First-principles data

At the r²SCAN level, BaGa2MoS6 in P21 shows a net magnetization of 0.00 μB/atom. According to r²SCAN+rVV10, Sc3Ni5Cu7Cd3 in Amm2 has a crystallographic density Dx of 7.65 g cm⁻³, a formation energy ΔEcp relative to the most competing phases of 186 meV/atom, a cohesive energy per atom of 3.99 eV atom⁻¹ and a density of states at the Fermi energy of 0.58 per eV per atom. At the r²SCAN level, Ta3Ni2Ga in C2/m shows an E_form of -0.32 eV atom⁻¹. At the r²SCAN level, CaAl2TaS6 in P63/mcm shows an E_form of -1.37 eV atom⁻¹. At the r²SCAN level, LiTa3N4 in Pmma shows a mean atomic volume of 10.0 Å³ per atom. According to r²SCAN, Al2SiO5 in Imm2 has a net magnetization of 0.00 μB/atom. According to HSE06, SrCa2LaMnFeNb2O12 in Cc has a mean altermagnetic spin-splitting energy calculated with the HSE06 hybrid functional of 0.096 eV. At the r²SCAN level, SrZnS2 in Pmn21 shows an E_form of -1.66 eV atom⁻¹. According to r²SCAN, ZrGaSi2 in I4/mmm has a crystallographic density Dx of 5.28 g cm⁻³, a formation energy ΔEcp relative to the most competing phases of 235 meV/atom, a cohesive energy per atom of 4.73 eV atom⁻¹ and a density of states at the Fermi energy of 0.46 per eV per atom. According to r²SCAN, a (211)-oriented SrI2-type calcium dichloride surface has an ionization potential of 7.50 eV. As measured, Fe3S4 (Fd-3m) has a density of 4.079 g/cm³ (300 K). At the r²SCAN+rVV10 level, Fe3S4 in Aem2 shows a crystallographic density Dx of 4.33 g cm⁻³, a cohesive energy per atom of 4.34 eV atom⁻¹ and a density of states at the Fermi energy of 0.136 per eV per atom. According to r²SCAN, Ti5Ga3O in P63/mcm has a mean atomic volume of 14.4 Å³ per atom. According to r²SCAN, LaInGa2O6 in Pmc21 has a mean atomic volume of 11.3 Å³ per atom. At the r²SCAN+rVV10 level, Ti2Au5As2 in Cm shows a net magnetization of 0.00 μB/atom. At the r²SCANh level, MnRuO4 in I41md shows an E_form of -1.56 eV atom⁻¹. According to r²SCAN+rVV10, TaCN3 in R-3 has a net magnetization of 0.00 μB/atom. According to r²SCAN, Al2B5 in C2/m has an E_form of -0.03 eV atom⁻¹. According to a learned potential, on a structure that the potential relaxed and DFT didn't, FeInWO6 in P321 has a V_MLIP (MLIP-relaxed geometry, not DFT-relaxed) of 11.29 Å³ per atom, a MLIP formation energy (MLIP-relaxed structure, no DFT relaxation) of -1.994 eV atom⁻¹ and a MLIP energy above competing phases (MLIP-relaxed structure, no DFT relaxation) of 11 meV/atom. At the r²SCAN level, a (001)-oriented GdCo2Ga2 surface in I4/mmm shows an electron work function of 3.02 eV. According to r²SCAN, a (201)-oriented NbV5In2 surface in P-4m2 has a surface formation energy of 1.95 J/m². According to r²SCAN, BaNi2Fe2N4 in P21/m has a mean atomic volume of 12.9 Å³ per atom. At the r²SCAN level, a (10-2)-oriented Ti6CN3 surface in P21/m shows an electron work function of 4.44 eV. According to r²SCAN+rVV10, HfHO in P-4m2 has a bulk elastic modulus of 188 GPa. At the r²SCAN level, ScW2N5 in C2/c shows an E_form of -0.77 eV atom⁻¹.